DFT results

Formula & Space group & System & Functional & Remark & Result \\
\hline
NbWS2Te2 & P3m1 & I substituting for Te (next to 3 W), 1 in 8 & r²SCAN+rVV10 & doubtful: the average over energy may be far from the value at the Fermi level itself, and can even change the other way & density of states within about 0.4 eV of the Fermi energy 0.440 states/eV per atom \\
MgLi₂ & Cmcm & (100)-oriented surface, 4.9 Å slab & GGA-PBE & - & mean nearest-neighbor separation 3.006 Å; slab thickness between the outermost nuclei 3.462 Å; shortest interatomic contact 3.006 Å \\